First-principles data

When orthorhombic YInSc₄AlN₇ (space group Imm2) is calculated with revPBE (remark: doubtful: it includes the strain energy of another functional's geometry), the alloy formation enthalpy from the Imm2 parent compounds Y₂Sc₄AlN₇ and In₂Sc₄AlN₇ is 6.100 meV per atom.